DFT-PBEsol run on CeAgPb in P63mc, (10-10) surface, 8.4 Å film finished: DOS within ~0.2 eV of E_F = 3.148 states/eV per atom, spin polarization near E_F = 87.02 %, largest single-site spin moment (m_max) = 0.847 Bohr magnetons
DFT-PBEsol run on δ-Pd2Al3, Pb on the Al site (Pb_{Al}) (11-fold site), 1 in 27 finished: energy of substitution = 1.60 eV
r2SCAN+rVV10 run on trigonal Ca2MnBr6 in P-31m, neutral Br-site vacancy (V_{Br}), 27-atom cell finished: net spin magnetization integrated over the cell = 14 Bohr magnetons, largest single-site spin moment (m_max) = 4.619 Bohr magnetons
DFT (LDA) run on ZrSnPt2S8 in P3m1, neutral S vacancy (site 5 of 8), 36-atom cell, from the pure elements (remark: doubtful: it includes the strain energy of another functional's geometry) finished: E_f = 2.26 eV